Calculated properties

[DD-PBE0 on HSE06 geometries] α-Al2O3 [R-3c], C on Al's site next to a vacancy of Al, charge +1, spin 3/2, about C1 symmetry (remark: a state with opposed spins is lower; the ground state is unsure): net spin on all the Al atoms = -0.05 electrons, net spin on all the C atoms = 0.00 electrons, net spin on all the O atoms = 3.05 electrons
[HSE06] silicon, interstitial Cr atom next to an Al substitutional (Cr_i–Al_Si), charge q = +1, electron spin 2, symmetry ≈ Cs: net spin on all the Al atoms = -0.02 electrons, net spin on all the Cr atoms = 3.70 electrons, net spin on all the Si atoms = 0.32 electrons
[HSE06] aluminum nitride, Al vacancy defect next to O replacing N (Vac_Al–O_N), Q = +1, S = 3/2, point group ~Cs (remark: a state with opposed spins is lower; the ground state is unsure): net spin on all the Al atoms = 0.03 electrons, net spin on all the N atoms = 2.96 electrons, net spin on all the O atoms = 0.01 electrons
[PBEsol on HSE06 geometries] low quartz (silica), N replacing O next to Al replacing Si (N_O–Al_Si), charge state 0, total spin 1, approximate point group C1: net spin on all the Al atoms = 0.00 electrons, net spin on all the N atoms = 1.66 electrons, net spin on all the O atoms = 0.33 electrons, net spin on all the Si atoms = 0.02 electrons
[HSE06] carbon [Fd-3m, #227], Al substitutional (Al_C), net charge +1, S = 1 spin state, roughly trigonal (C_3v) (remark: probably depends on the cell's size): net spin on all the Al atoms = 0.11 electrons, net spin on all the C atoms = 1.89 electrons
[HSE06] β-silicon nitride, Al replacing Si (Al_Si), Q = 0, S = 1/2, point group ~Cs: net spin on all the Al atoms = 0.00 electrons, net spin on all the N atoms = 1.00 electrons, net spin on all the Si atoms = 0.00 electrons
[DD-PBE0 on HSE06 geometries] Si2N2O [Cmc21], Al on Si's site next to a vacancy of N, charge -1, spin 1/2, about C1 symmetry: net spin on all the Al atoms = 0.10 electrons, net spin on all the N atoms = 0.18 electrons, net spin on all the O atoms = 0.07 electrons, net spin on all the Si atoms = 0.65 electrons
[PBEsol on HSE06 geometries] InGaZnO4 [P2/m], Al on Ga's site next to a vacancy of Zn, Ga and Zn ordered in rows, charge -1, spin 1/2, about C1 symmetry (remark: this charge is never the stable one): net spin on all the Al atoms = 0.00 electrons, net spin on all the Ga atoms = -0.01 electrons, net spin on all the In atoms = 0.00 electrons, net spin on all the O atoms = 0.97 electrons, net spin on all the Zn atoms = 0.04 electrons
[DD-PBE0 on HSE06 geometries] HZO [Pc, #7], O vacancy defect next to Al replacing Hf (Vac_O–Al_Hf), ferroelectric orthorhombic phase with alternating (001) planes of Hf and Zr, q = +2, S = 1/2, at the O site neighboring 2 Hf and 2 Zr at 2.19 Å on average, near-C1 symmetry: net spin on all the Al atoms = -0.01 electrons, net spin on all the Hf atoms = -0.01 electrons, net spin on all the O atoms = 1.03 electrons, net spin on all the Zr atoms = -0.01 electrons